{"formula": "diaspore-type HO2Sc", "xc": "rev-vdW-DF2", "calculated band gap [eV]": 4.6}
{"formula": "O3S3Ti2Y2", "sg": "P-4m2", "xc": "DFT (LDA)", "density of states within about 0.2 eV of the Fermi level [states/eV per atom]": 0.630, "largest spin moment on one atom [μB]": 0.000}